At the DFT (PBE) level, Y$_{2}$GeSiO$_{7}$ [Cm] (ε = -1.5% along [001], all other strain components zero) shows an energy relative to the unstrained cell of 1.949 meV/atom and a uniaxial stress, positive in tension of -2.641 GPa. At the DFT (PBE) level, ZnMgO$_{2}$ [P$\bar{4}$m2] ((001) in-plane biaxial strain of -2%) shows a lattice constant a of 3.218 Å, a lattice constant c of 4.683 Å, a density of 4.165 g/cm³, a mean distance to the nearest neighbour of 1.983 Å, a shortest distance from O to its first shell of neighbours of 1.976 Å and a longest distance from O to its first shell of neighbours of 2.004 Å. According to DFT-LDA, GaBNAs [R3m] (remark: without LO-TO splitting) has a highest zone-center phonon frequency of 930 cm⁻¹. According to DFT (PBE), In$_{2}$CO [Fd$\bar{3}$m] has an energy relative to the R-3m order of 13.32 meV/atom.